Simulation summary

| Crystal | Space group | System | Functional | Remark | Result |
|---|---|---|---|---|---|
| Ir(CH2CHCH2)(CO)3* → Ir(CH2CHCH)(CO)3* + H* on Ir(111) precovered with 3.1 CH2CHCH2/nm² | - | surface cell area 1.61 nm² | RPBE//rev-vdW-DF2 | the barrier may be far too high, as the path may not begin at the reactant's lowest pose | transition-state energy referenced to the vapour-phase reactant 1.30 eV |
| α-cristobalite SiO2(101) with a single-silanol surface concentration of 4.9 × 10¹⁴ cm⁻² | - | reaction O-SiH(NMe2)2* + H2O → O-Si(NMe2)2(OH)* + H2 (co-reactant's ligand exchange; following O-H* + SiH(NMe2)3 → O-SiH(NMe2)2* + HNMe2; the grafted Si is bonded to one O of the surface), 1.63 nm² supercell | transition-state theory on HSE06-D3(BJ)//r2SCAN+rVV10 | r2SCAN+rVV10 missed its lab check on barriers; a higher saddle may lie on the way | base-10 log of the elementary-step rate constant, in s⁻¹, from the adsorbed initial state at 300 °C -2.4; base-10 log of the elementary-step rate constant, in s⁻¹, from the adsorbed initial state at 400 °C -0.3 |
| Cd adatom on free-standing O-doped 1H-WSe2 monolayer (one upper-face Se replaced by O) | - | - | r2SCAN+rVV10 | this method missed its lab check | E_ads at the most favorable site, referenced to the isolated atom, positive for binding 0.45 eV; energy at the top of the pass-through barrier, relative to the atom far from the sheet 5.26 eV; energy relative to bulk Cd at its deepest site 0.88 eV; relative energy of the pass-through transition state (zero: Cd atom in its bulk) 6.59 eV; energy at the most stable site relative to an adatom on the pristine sheet -0.22 eV; energy at the top of the pass-through path measured from the adatom state on the pristine monolayer 5.49 eV |
| monoclinic hafnium oxide | P21/c | copper–carbon complex (Cu(i)–C(O)), charge 0, spin 1/2, on the O site with 4 Hf at a mean 2.20 Å, about C1 symmetry, nucleus: Cu with 1 C at 1.87 Å, 2 O at 1.91 to 1.98 Å and 3 Hf at 2.59 to 2.72 Å, part of the defect, 1.87 Å from the atom with the most spin | DD-PBE0 on HSE06 geometries | - | local spin population from Voronoi analysis 0.114 electrons |
| Si-terminated Mo3Si(110) with 14.8 H per nm² preadsorbed plus a further adsorbed H atom | - | surface cell area 1.35 nm² | r2SCAN+rVV10//rev-vdW-DF2 | the same calculation in rev-vdW-DF2 missed its lab check on clean surfaces | reaction energy of formation from gaseous H2 -0.29 eV; adsorption energy relative to that on the clean surface (positive = destabilized) -0.14 eV |
| amorphous indium-zinc oxide (5:1 In:Zn) | - | In atom (bonded to 6 O; 3.39 Å from the defect) at interstitial H (charge -1; as H on metal; nearest metals In at 1.8 Å, In at 1.9 Å, In at 2.1 Å, Zn at 3.1 Å and In at 3.4 Å) | r2SCAN meta-GGA | not checked against measurements; a learned potential made the glass; the structure isn't a minimum in HSE06; usually not the lowest form at this charge; without the cell's charged background, about 0.2 eV higher per unit of positive charge; with the core hole its sign may differ | initial-state In 1s core-level binding energy shift relative to the In average in the defect-free film -0.15 eV; In 1s binding energy shift in the initial-state approximation, relative to the same atom without the defect -0.02 eV |
| F-transfer step from adsorbed SiF4 to the Pt(111) surface, SiF4* → SiF3* + F* | - | - | rev-vdW-DF2 | - | d(F–Si) at the transition state for the bond being cleaved 2.20 Å; absolute value of the transition-state imaginary frequency, frozen slab 140 cm-1; net Bader charge of the adsorbate at the transition state -0.11 e; zero-point energy correction to the forward activation energy -0.04 eV |
| reaction MgH(NiPr2)⁺(g) → Mg(NiPr2)(g) + H⁺(g) | - | - | ωB97M-V//ωB97X-D3(BJ) | not checked against measurements | energy of dissociation at 0 K 9.60 eV |